{"formula": "ordered Mg0.5Zn0.5O", "sg": "P3m1", "case": "nitrogen substituting for oxygen (NO) (next to 3 Mg and 1 Zn), on 1 of 18 sublattice sites", "xc": "SevenNet-l3i5 (machine-learned potential)", "substitution energy E_sub [eV]": 5.25}